DFT results

[DFT (PBEsol)] Ce2YCd9 [Immm]: volume per atom = 22.5 A^3/atom
[PET-OMat-S (machine-learned potential)] Al₃FeLa₃Si₂ [P6̄2m, no. 189]: volume per atom = 21.4 A^3/atom